[HSE06] MnCo₅Ni₄ intermetallic (space group Pmmm, No. 47): density of electronic states g(E) within roughly 0.4 eV on either side of the Fermi level = 0.374 states/eV per atom, spin polarization ratio near the Fermi energy = -45.74 %, largest local magnetic moment (spin contribution) = 4.032 Bohr magnetons
[v2-sregTM] manganese ruthenium bismuth phosphide MnRuBi₂P₂ (space group Pm, No. 6): density of electronic states g(E) within roughly 0.4 eV on either side of the Fermi level = 0.472 states/eV per atom, spin polarization ratio near the Fermi energy = -15.80 %, largest local magnetic moment (spin contribution) = 2.984 Bohr magnetons
[PBEsol] Zr₅Sn₃ intermetallic (space group P6₃/mcm, No. 193), Sb dopant on a Sn site (Sb_Sn), 1 of 12 replaced: density of electronic states g(E) within roughly 0.4 eV on either side of the Fermi level = 0.664 states/eV per atom
[revTPSS] tantalum niobium vanadium nitride TaNbVN₃ (space group P3m1, No. 156): density of electronic states g(E) within roughly 0.4 eV on either side of the Fermi level = 0.165 states/eV per atom
[r²SCAN] TaW₃SSe₇ (space group Cm, No. 8), neutral Se vacancy defect (Vac_Se) (site 2 of 7), supercell of 24 atoms (remark: doubtful: the average over energy may be far from the value at the Fermi level itself, and can even change the other way): density of electronic states g(E) within roughly 0.4 eV on either side of the Fermi level = 0.120 states/eV per atom
[WC] TiTaCo2Al4 (space group P4mm), Zn substituting for Al (next to 4 Co and 4 Ti), 25% Zn: density of electronic states g(E) within roughly 0.4 eV on either side of the Fermi level = 0.730 states/eV per atom
[HSE06] lanthanum nickel silicide La₂Ni₉Si (space group Cmmm, No. 65), neutral Ni vacancy defect (Vac_Ni) (site 2 of 4), supercell of 36 atoms: density of electronic states g(E) within roughly 0.4 eV on either side of the Fermi level = 0.487 states/eV per atom
[PBEsol] Ta₂V₂Si₄As₃P (space group I4mm, No. 107): density of electronic states g(E) within roughly 0.4 eV on either side of the Fermi level = 0.276 states/eV per atom, mixing energy relative to TaVSi₂As₂ and TaVSi₂P₂ in the P4mm structure = 16.65 meV/atom
[HSE06] Mo2BC (space group Cmcm): density of electronic states g(E) within roughly 0.4 eV on either side of the Fermi level = 0.297 states/eV per atom
[LDA] Mo2Se3Te (space group Pm), neutral Se vacancy (site 1 of 3), 24-atom cell: density of electronic states g(E) within roughly 0.4 eV on either side of the Fermi level = 0.409 states/eV per atom
[HSE06] diplatinum silicide (space group P31m, No. 157), Mg dopant on a Si site (Mg_Si) (site 1 of 2), 1 of 9 replaced: density of electronic states g(E) within roughly 0.4 eV on either side of the Fermi level = 0.212 states/eV per atom
[HSE06] copper iodide Cu₂I₃ (space group Cc, No. 9), Ag dopant on a Cu site (Ag_Cu) (site 2 of 2), 1 of 12 replaced: density of electronic states g(E) within roughly 0.4 eV on either side of the Fermi level = 0.717 states/eV per atom
[PBEsol] 6R-tantalum diselenide: density of electronic states g(E) within roughly 0.4 eV on either side of the Fermi level = 0.564 states/eV per atom
[HSE06] Ag₅InSn intermetallic (space group P4/mmm, No. 123), Ge dopant on a Sn site (Ge_Sn), 1 of 4 replaced (remark: doubtful): density of electronic states g(E) within roughly 0.4 eV on either side of the Fermi level = 0.322 states/eV per atom
[HSEsol] lithium nickel phosphide LiNi₂P₂ (space group I4/mmm, No. 139): density of electronic states g(E) within roughly 0.4 eV on either side of the Fermi level = 0.362 states/eV per atom
[N12] magnesium silicide Mg₅Si₃ (space group I4/mcm, No. 140), Pb dopant on a Si site (Pb_Si) (5-fold site), 16.7% Pb doping: density of electronic states g(E) within roughly 0.4 eV on either side of the Fermi level = 0.369 states/eV per atom